First-principles data

baddeleyite (ZrO₂), native O interstitial (Oᵢ), charge +1, spin 1/2, about C1 symmetry, nucleus: Zr with 8 O at 2.07 to 2.59 Å, 2.59 Å from the atom with the most spin by r2SCAN on HSE06 geometries (remark: this charge is never the stable one) → e²qQ/h (⁹¹Zr) -26.1 MHz, Voronoi spin population of the atom -0.004 electrons